First-principles data

Task: estimate the r2SCAN + Landauer transport result for the interstitially O-doped asymmetric Σ75 52.2° (3 -4 0)/(2 -11 10) GB of CsCl-type NiAl (site no. 3 of 141 in order of increasing energy from a machine-learning potential, 0.81 solutes per nm²) (remark: this method missed its lab check on pure metals' clean boundaries; may depend on the cell's size; may not be converged).
Answer: change in specific resistance relative to the clean grain boundary 0.090 fΩ m², AR 0.812 fΩ m², mean reflection coefficient for electrons arriving from the (3 -4 0) grain 45.3 %, mean reflection coefficient for electrons arriving from the (2 -11 10) grain 45.8 % and Landauer conductance per unit cross-sectional area 0.5609 ×10¹⁵ S/m²

Task: estimate the r2SCAN + Landauer transport result for hcp Ru asymmetric 22° GB (10 -9 -1 7)/(5 -11 6 7) with interstitial O (site no. 85 of 136 in order of increasing energy from a machine-learning potential, 0.84 solutes per nm²) (remark: this method missed its lab check on pure metals' clean boundaries).
Answer: change in specific resistance relative to the clean grain boundary 0.057 fΩ m², AR 0.719 fΩ m², mean reflection coefficient for electrons arriving from the (10 -9 -1 7) grain 52.8 %, mean reflection coefficient for electrons arriving from the (5 -11 6 7) grain 53.9 % and Landauer conductance per unit cross-sectional area 0.7415 ×10¹⁵ S/m²

Task: estimate the LAK + Landauer transport result for Cu at the Σ7 (321)[-111] symmetric tilt grain boundary in bcc Mo (substituting for Mo, 1.08 solute atoms per nm²) (remark: the same calculation in r2SCAN missed its lab check on pure metals' clean boundaries; may not be converged).
Answer: change in specific resistance relative to the clean grain boundary 0.095 fΩ m², AR 0.897 fΩ m², mean electron reflectance 50.7 % and Landauer conductance per unit cross-sectional area 0.5651 ×10¹⁵ S/m²

Task: estimate the PBEsol + Landauer transport result for H at the Σ11 [1-10] symmetric tilt grain boundary with (113) boundary plane in fcc Cu (interstitial impurity, 4.72 impurity atoms per nm²) (remark: the same calculation in r2SCAN missed its lab check on pure metals' clean boundaries).
Answer: change in specific resistance relative to the clean grain boundary 0.0884 fΩ m², AR 0.153 fΩ m², mean electron reflectance 14.9 % and Landauer conductance per unit cross-sectional area 0.9680 ×10¹⁵ S/m²